[HSE06 on r2SCAN geometries] a-InGaZnO4 (low density, 5.24 g/cc), In atom (bonded to 5 O; 2.85 Å from the defect) at interstitial H (charge -1; as H on metal; nearest metals In at 1.8 Å, In at 2.9 Å, Zn at 3.3 Å, In at 3.4 Å and Zn at 3.5 Å) (remark: such values missed their lab check, which had only other elements; a learned potential made the glass; usually not the lowest form at this charge): indium-115 quadrupolar coupling C_Q = 313 MHz